The reaction N-[C6H12BO2]* + Hf(NMe2)4 → N-Hf(NMe2)3* + [C6H12BO2]NMe2 (Hf(NMe2)4 = tetrakis(dimethylamido)hafnium) at a full inhibitor layer of pinacolborane (bound by HBpin + H* → BC6H12O2* + H2; 1.7 per nm²) on amorphous Si3N4 with surface densities of 4.3 NH2 and 4.3 NH per nm² (1.16 nm² surface unit cell) was studied in r²SCAN+rVV10 (remark: one patch of a glass that a learned potential made; the slab has a lower form), where its reacting B-N distance at the transition state (shorter of two) equals 1.50 Å, its transition-state B-N distance of the reacting pairs, longer of the two equals 2.23 Å, its reacting Hf-N distance at the transition state (shorter of two) equals 2.39 Å and its transition-state Hf-N distance of the reacting pairs, longer of the two equals 2.40 Å.